Calculated properties

## Ba3ZnN2O(110) (P4/mmm), 8.6 Å thick
DFT (PBEsol) results
surface energy γ: 0.4 J m⁻²

## Au3SbBi2 (Cmcm), (100) surface, 20.4 Å film
DFT (PBEsol) results
surface energy γ: 0.6 J m⁻²

## Sc4InC2S (P-6m2), (11-20) surface, 8.4 Å film
DFT (PBEsol) results
surface energy γ: 1.6 J m⁻²

## Fe2GeO5(001) (Cmcm), 14.2 Å thick
SevenNet-l3i5 (machine-learned potential) results
surface energy γ: 1.0 J m⁻²

## SrZn2InGa(100) (I4mm), 8.8 Å thick
r2SCAN meta-GGA results
surface energy γ: 0.9 J m⁻²

## MnNiF6 (R-3), (11-20) surface, 4.9 Å film
LDA+U results
remark: doubtful: it includes the strain energy of another functional's geometry
surface energy γ: 1.2 J m⁻²

## GaAl3BAs5(11-20) (R3m), 3.9 Å thick
r2SCAN meta-GGA results
surface energy γ: 0.5 J m⁻²

## VMo2(010) (P21/m), 10.9 Å thick
DFT (PBEsol) results
surface energy γ: 3.1 J m⁻²

## HfIrGe(11-20) (P63mc), 10.6 Å thick
r2SCAN+SOC results
remark: doubtful: it includes the strain energy of another functional's geometry
surface energy γ: 1.5 J m⁻²

## Ni3Te2Se4(010) (C2/m), 3.7 Å thick
r2SCAN meta-GGA results
surface energy γ: 0.5 J m⁻²

## Pb3SnS2Se2(110) (P4/mmm), 6.0 Å thick
PET-OMat-S (machine-learned potential) results
surface energy γ: 0.1 J m⁻²

## Ba4Sr3Ca2(100) (C2/m), 9.0 Å thick
vdW-DF3-opt2 results
remark: doubtful: it includes the strain energy of another functional's geometry
surface energy γ: 0.5 J m⁻²

## Sc3Hf2ZrN6(010) (C2/m), 14.3 Å thick
TM results
remark: doubtful: it includes the strain energy of another functional's geometry
surface energy γ: 3.3 J m⁻²

## Li2ZnSi(0001) (P63/mmc), 16.3 Å thick
r2SCAN+D3(BJ) results
remark: doubtful: it includes the strain energy of another functional's geometry
surface energy γ: 0.6 J m⁻²

## Cr (Im-3m), (311) surface, 3.8 Å film
PET-OMat-S (machine-learned potential) results
surface energy γ: 3.2 J m⁻²
lab value: Cr (bcc, Im-3m): mean surface energy 2.2 J/m²

## Sc3As2Se(010) (Immm), 10.8 Å thick
optB88-vdW results
remark: doubtful: it includes the strain energy of another functional's geometry
surface energy γ: 0.8 J m⁻²